Computed values

PBEsol gives B4AsN3 (space group P-43m) (remark: without LO-TO splitting) a highest Γ-point phonon frequency of 1139 cm-1.